Calculations on Ag6Mg3P4S16 (space group #7) (ion: Mn2+) with r2SCAN+U, scaled to measurement yield a r2SCAN+U-derived photon energy of Mn(II) emission of 1.78 eV.
With r2SCAN, we obtain for Ta4BC3 (space group #221) a bulk modulus B0 of 321 GPa.